Simulation summary

V2PbBaSe6 (P-6m2, #187), at 4 GPa by PBE -> magnetic moment 0.1 μ_B/atom
ReTaS2Se2 (P-6m2, #187) by PBE -> magnetic moment 0.1 μ_B/atom
Fe6Ru (C2/m, #12), +3% uniaxial strain along [010] by r²SCAN -> magnetic moment 2.3 μ_B/atom
Cu2Ru (Fm-3m, #225) by r2SCAN+rVV10 -> magnetic moment 0.6 μ_B/atom
L21 GaMnNi2, -0.75% uniaxial strain along [111] by PBE -> magnetic moment 1.0 μ_B/atom [experiment: unstrained GaMnNi2 (Fm-3m): saturation moment per atom 1 μB (bulk samples)]
Ni7V6Si16 (Fm-3m, #225) by PBE -> magnetic moment 0.0 μ_B/atom
hexagonal gadolinia, +1% biaxial strain in the (0001) plane, other dimensions held by PBEsol -> magnetic moment 2.8 μ_B/atom
FeMgO2 (R-3m, #166) by LDA -> magnetic moment 1.0 μ_B/atom
Co2Ca2O5 (Pbam, #55) by PBEsol -> magnetic moment 0.5 μ_B/atom
NiRhCo2P2 (P-62m, #189), +2% uniaxial strain along [0001], other dimensions held by PBE -> magnetic moment 0.2 μ_B/atom
GaFe3N (Pm-3m, #221) by PBE -> magnetic moment 1.1 μ_B/atom
VMo2WSe8 (P-6m2, #187) by PBE+D3(BJ) -> magnetic moment 0.1 μ_B/atom